Simulation summary

crystal, symmetry, case, method, remark, result
regular Si-O bond near the interface of HfO2/nitrided SiO2 on Si(001), -, "1.4 Å into the amorphous SiO2 from interface 2, the first interface of SiO2 with HfO2, total charge 0, reaction: Si-O + H2O → Si-OH + H-O", r²SCAN, one path at one site in one model; not checked against measurements, reverse activation energy 0.41 eV
"H-Ge(100) surface (2×1, 1 H on each dimer atom)", -, "etch step (*Ge)2(*GeH)Ge• + CHF3(g) → (*Ge)2(*GeH)GeF + CHF2(g) (the dangling bond taking F from CHF3), 1.28 nm² slab model", HSE06-D3(BJ)//r2SCAN+rVV10, "its k-points omit Γ, so the gap may be too wide", "lowest unoccupied eigenvalue of the reacted slab, referenced to the vacuum level, with no gas-phase products present -3.67 eV"
the reaction O2* → 2 O* on Ru(10-15) precovered with 2.2 tmm per nm², -, "1.35 nm² cell, tmm: trimethylenemethane", harmonic transition-state theory on rev-vdW-DF2, this method missed its lab check on clean surfaces' barriers; the layer rearranges into a lower form than its reference; an adsorbed state may be short-lived; it may split as it lands; counts from the reactant's rearranged layer; the search may have missed a lower arrangement of the layer; no saddle was found on the path, log₁₀ of the forward rate constant k_f (s⁻¹) at 200 °C 13.0; log₁₀ of the forward rate constant k_f (s⁻¹) at 300 °C 13.0; log₁₀ of the forward rate constant k_f (s⁻¹) at 400 °C 13.1
PtAl2, Fm-3m, "interstitial Ar, Ar takes a site of Pt and pushes that atom out, under 1 bar of Ar, if no compound forms", PBEsol on rescaled r2SCAN geometries, "not checked against measurements; the lowest interstitial has a host atom off its site, which may take a high barrier to reach; in the undisturbed crystal it would dissolve less, bind to vacancies much more strongly and perhaps move faster", "log₁₀ c_eq (dissolved Ar atoms per host atom, T = 100 °C) -66.8; log₁₀ c_eq (dissolved Ar atoms per host atom, T = 400 °C) -39.6; log₁₀ c_eq (dissolved Ar atoms per host atom, T = 800 °C) -26.9"
amorphous oxide of Ga and Zn in the atomic ratio 1:5, -, "Zn atom (bonded to 4 O; 3.87 Å from the defect) at interstitial H (charge -1; as a hydroxyl; nearest metals Zn at 2.3 Å, Zn at 2.3 Å, Zn at 2.4 Å, Zn at 2.4 Å and Zn at 2.5 Å)", r²SCAN, "such values missed their lab check; a learned potential made the glass; it may ionize in a larger cell; metals trap two of the electrons, and in HSE06 such forms are almost never as stable as charge +1; includes a lasting rearrangement of the glass", electric quadrupole interaction constant C_Q(⁶⁷Zn) 30.4 MHz; electric field gradient asymmetry parameter 0.35
O vacancy with 2 added F atoms near the amorphous La2O3/amorphous SiO2 interface, -, "0.5 Å deep in a-La2O3, measured from interface 1", HSE, one site in one model; a metastable level; this method missed its lab check, "trap energy E_T − E_V for the -1/-2 transition, with respect to the a-La2O3 valence band 2.49 eV"
amorphous phase of TiSi2O6, -, "one N2 molecule, at one cell's bottleneck, in a ring of 2 Ti, 4 Si and 6 O atoms, centred 1.89 Å from the nearest atom of the undisturbed glass, closest contact N to O 2.52 Å", r2SCAN+rVV10, a learned potential made the glass, "length of the diffusive jump over the energy barrier 5.9 Å; maximum net host-atom displacement Δr_max for the jump 0.5 Å; ΔE‡ for that one hop from the shallower to the deeper site (coarser settings) 0.30 eV; hopping barrier for that one jump from its deeper minimum, using coarser settings 1.28 eV"
amorphous oxide with a metal composition of In:Ga:Zn = 2:3:1, -, "H atom (neighbours Ga at 1.61 Å (which has 3 O), Zn at 2.03 Å (4 O); nearest O at 2.51 and 2.53 Å) at an O vacancy holding one H (charge +1; as H on metal; the missing O was bonded to 2 Ga and 1 Zn; nearest metals Ga at 1.7 Å, Ga at 1.7 Å, Zn at 2.6 Å, Ga at 3.5 Å and Zn at 3.5 Å)", LAK on r2SCAN geometries, "such values missed their lab check, which had only other elements; a learned potential made the glass; includes a lasting rearrangement of the glass", ²H quadrupole coupling C_Q (eQV_zz/h) 0.069 MHz; electric field gradient asymmetry parameter 0.13
Ta(110)-supported Nb6 cluster, -, "lowest total energy among the structures sampled, no cluster-surface reaction", GGA-PBEsol, the same calculation in r2SCAN+rVV10 missed its lab check; the program warned about an electronic state, E_b = (E_slab + n E_atom − E_cluster/slab)/n 7.27 eV
β-silicon nitride, P6_3/m, "C–vacancy complex (CN–VN), 3-fold Si-coordinated N site (mean distance 1.74 Å) and 3-fold Si-coordinated N site (mean distance 1.74 Å), total magnetic moment 1 μB for q = -1 and 0 μB for q = -2, metastable configuration for q = -1", HSE, "the pair isn't bound at some charges; such barriers missed their lab check, and real ones can be far lower", "classical activation energy for electron capture at charge -1, from the CC diagram 0.49 eV; ΔE_b for e⁻ capture (Marcus), initial charge state -1 0.45 eV; activation barrier for capture of a hole at charge -2, Marcus model 1.77 eV"
hexagonal tungsten carbide, P-6m2, "F interstitial (F_i), energetically preferred site, F with 3 W and 6 C neighbors", r²SCAN, -, Bader charge on F -0.72 e; QTAIM atomic basin volume of F 6.2 Å^3
bare hexagonal La2O3(0001), -, "band of the antisymmetric C-H stretch of CH3 bonded to Si (the higher in wavenumber of 2 such; one mode per cell) at the reacting site after the step SiMe3(NMe2) → SiMe3* + NMe2*, 1.2 nm² cell", rev-vdW-DF2, not checked against measurements; the product may have lower forms, absolute IR intensity A per cell (E-field perpendicular to the surface) 0.0 km/mol